Calculated properties

Crystal; Space group; Case; Method; Remark; Result
monoclinic HfO2; -; oxygen-site nitrogen, 3-coordinate O site, mean O–Hf bond length 2.08 Å, spin-only moments 1 μB (charge 0) and 0 μB (charge -1), charge -1 in a higher-lying local minimum; DD-r²SCAN + one-dimensional multiphonon theory with HSE06 coupling; "one charge is never the lowest (negative U); the host also self-traps holes; from an extrapolated curve; other routes probably dominate; near or past the s-wave limit, so it only shows fast capture; such values missed their lab check badly, and real capture can be far faster"; direct nonradiative multiphonon hole capture cross section at room temperature, initial charge state -1 5.4e-18 cm²
4H-SiC; P63mc; interstitial Fe, net spin 0 μB at charge +2 and 1 μB at charge +1, in a metastable form at charge +1; DD-r²SCAN + one-dimensional multiphonon theory with HSE06 coupling; "a lower electronic state was found; from an extrapolated curve; other routes probably dominate; such values missed their lab check badly, and real capture can be far faster"; σ_n (direct multiphonon, 300 K, q = +2) 1.2e-23 cm²